r2SCAN+rVV10 predicts that the reaction O-H* + Ru(EtCp)(NC4H4) → O-Ru(EtCp)* + pyrrole (Ru(EtCp)(NC4H4) = (ethylcyclopentadienyl)(pyrrolyl)ruthenium) on amorphous SiO2 with 4.1 OH per nm² (1.45 nm² cell) (remark: this method missed its lab check on barriers; a lower path may exist; one patch of a glass that a learned potential made; the slab has a lower form) has an activation barrier relative to the adsorbed state of 1.04 eV and a saddle-point energy relative to the isolated reactants of -0.46 eV.
optB88-vdW//r2SCAN+rVV10 gives the reaction Si-H* + SiHCl3 → Si-SiCl3* + H2 on H-terminated Si(110) (one H per top-layer Si atom) (1.25 nm² supercell) (remark: r2SCAN+rVV10 missed its lab check on barriers) an activation barrier relative to the adsorbed state of 2.57 eV and a saddle-point energy relative to the isolated reactants of 2.16 eV.
RPBE//r2SCAN+rVV10 gives the etch step (*N)SnF3 + HF(g) → *NH + SnF4(g) (HF breaking the last Sn-N back bond; once the site has reacted with 2 HF; Sn in place of the reacting Si atom; the site also has a dative bond to *NH; the site also has a dative bond to *NH2) on β-Si3N4(0001) with 6.0 NH2 and 6.0 NH per nm² (1.50 nm² cell) (remark: r2SCAN+rVV10 missed its lab check on barriers) an Ea (from the adsorbed state) of 1.25 eV, a ΔETS vs. isolated reactants of 0.81 eV, an activation energy of the reverse reaction starting from the adsorbed products of 2.14 eV and a max(E_later − E_earlier) over all pairs of states on the reaction pathway, desorption included of 1.25 eV.
HSE06-D3(BJ)//r2SCAN+rVV10 with a CCSD(T) cluster correction predicts that the reaction CH3* + H* → CH4(g) (recombinative desorption) at two bonded surface atoms (Ge-CH3 and Ge-H) on otherwise H-terminated Si(110) (1.25 nm² surface cell) (remark: r2SCAN+rVV10 missed its lab check on barriers) has an activation energy relative to the initial point of the path of 2.88 eV and a reverse reaction barrier relative to the adsorbed product state of 1.85 eV.